Ba2Tl2O5 [Ima2, #46]
functional: DFT (r2SCAN)
mass density: 7.711 g/cm3
average nearest-neighbor distance ⟨dNN⟩: 2.271 angstrom
unit-cell edge length a: 17.20 angstrom
unit-cell parameter b: 6.293 angstrom
c: 6.078 angstrom
average first-shell bond length around the Tl site: 2.230 angstrom

AuCu2GaS4 [Ama2]
functional: GAM
computed bandgap: 0.00 eV

ruthenium disulfide [Pnnm, #58]
functional: DFT (r2SCAN)
mass density: 5.954 g/cm3
average nearest-neighbor distance ⟨dNN⟩: 2.265 angstrom
unit-cell edge length a: 4.560 angstrom
unit-cell parameter b: 5.646 angstrom
c: 3.579 angstrom
average of the 6 shortest interatomic distances from the Ru site: 2.351 angstrom
measured: RuS2 (laurite, Pa-3): density = 6.248 g/cm³ (X-ray density)

NiAl4 [I4/m, #87], -1.2% (001) biaxial strain
functional: DFT (PBEsol)
electronic density of states near the Fermi level (within about 0.2 eV): 0.408 states/eV per atom
E(ε) − E(0): 2.504 meV per atom
average in-plane stress (σxx + σyy)/2 (tensile > 0): -2.542 GPa